DFT results

Within r²SCAN, an interstitial O2 molecule in amorphous In-Ga-Zn oxide (In:Ga:Zn = 2:1:1) (at a site beside a void where it rests at charge 0 as a triplet O2 molecule, with O bonded to Zn at 2.43 Å, and O bonded to no metal, Fermi level at the conduction band minimum, against O2 gas) (remark: a learned potential made the glass; not checked against measurements, and a related check on crystals missed; without dispersion; one site in one model; in a larger cell the conduction band may take its electrons) is found to have a defect formation energy E^f[X^q] for q = -1 of 0.19 eV.

adsorbed BN on Si-terminated CoSi2(111) was studied in r2SCAN+rVV10//rev-vdW-DF2 (remark: the same calculation in rev-vdW-DF2 missed its lab check), where its E_form (ref. BH3(g), NH3(g), H2(g)) equals -0.41 eV.

Within HSE, an O vacancy near the interface of orthorhombic Hf0.5Zr0.5O2(100) on amorphous SiO2 (4.6 Å into the amorphous SiO2 from interface 2, at a site bonded to 2 Si, Fermi level at the VBM of orthorhombic Hf0.5Zr0.5O2, against O2 molecules) (remark: one site in one model; not checked against measurements) is found to have an E^f (q = +1) of 4.58 eV and an E^f (q = 0) of 5.29 eV.

interstitial O in amorphous In-Ga-Zn oxide (In:Ga:Zn = 3:1:1) (at a site where it rests at charge 0 as a peroxide ion, with O bonded to In at 2.26 Å, In at 2.29 Å, In at 2.31 Å, and O bonded to In at 2.27 Å, In at 2.28 Å, Fermi level at the conduction band minimum, against ½O2) was studied in HSE (remark: a learned potential made the glass; not checked against measurements, and a related check on crystals missed; a single hole may be bound too weakly; one site in one model), where its defect formation energy E^f[X^q] for q = -1 equals 0.53 eV.

Within RPBE//rev-vdW-DF2, Ru(cyclo[C(CH(CH3)2)CHCHC(CH2)CHCH])(chd) adsorbed on Ru(0001) (chd: 1,3-cyclohexadiene) (remark: the same calculation in rev-vdW-DF2 missed its lab check) is found to have a formation energy referenced to solid Ru and gas-phase CH4 and H2 of 18.09 eV.

Within rev-vdW-DF2, OH adsorbed on the Mo/N-terminated (001) surface of β-Mo2N (remark: this method missed its lab check) is found to have an E_form using H2O gas and H2 gas as references of -1.01 eV.

Within r²SCAN, substitutional F on the O site in amorphous Ga-Zn-O (Ga:Zn = 1:5) (at an O site originally bonded to Zn at 1.96 Å, Zn at 2.00 Å, Zn at 2.02 Å, Zn at 2.03 Å, Fermi level at the conduction band minimum, against ½F2 and ½O2) (remark: a learned potential made the glass; not checked against measurements; one site in one model; the ion has left its site, so it's more like an interstitial near a neutral vacancy; in a larger cell the conduction band may take its electrons) is found to have a defect formation energy E^f[X^q] for q = -1 of 0.75 eV.

Within RPBE//rev-vdW-DF2, cyclo-CCHCHCHCH/TiN(100) (N/Ti termination) (remark: the same calculation in rev-vdW-DF2 missed its lab check) is found to have an E_form using CH4 gas and H2 gas as references of 7.73 eV.

Within HSE, Cl on O's site in amorphous InGaZnO4 of low density (4.75 g/cm³) (at an O site originally bonded to Ga at 1.88 Å, In at 2.10 Å, In at 2.22 Å, Zn at 2.48 Å, Fermi level at the conduction band minimum, against ½Cl2 and ½O2) (remark: a learned potential made the glass; not checked against measurements; one site in one model; may include the glass's own relaxation) is found to have a defect formation energy E^f[X^q] for q = +1 of 1.92 eV.

Within optB88-vdW//rev-vdW-DF2, Sc(C2H5)I2 on the Al/Sc-terminated (111) surface of Al3Sc (remark: the same calculation in rev-vdW-DF2 missed its lab check) is found to have a formation energy referenced to solid Sc and gas-phase CH4, HI and H2 of -4.50 eV.

an O vacancy near the interfaces of HfO2 over SiO2 on Si(110) (4.8 Å into the amorphous HfO2 from interface 2, the first interface of SiO2 with HfO2, at a site bonded to 3 Hf, Fermi level at the VBM of Si, against O2 molecules) was studied in r²SCAN (remark: one site in one model; not converged with the cell's size; a lower structure may be missing; not checked against measurements), where its E^f (q = +2) equals 4.87 eV.

Within r2SCAN+rVV10//rev-vdW-DF2, SiH3SiH2 adsorbed on the (110) facet of tetragonal-phase MoSi2 terminated by molybdenum and silicon (remark: the same calculation in rev-vdW-DF2 missed its lab check; an adsorbate has partly split) is found to have an E_form using SiH4 gas and H2 gas as references of -2.28 eV.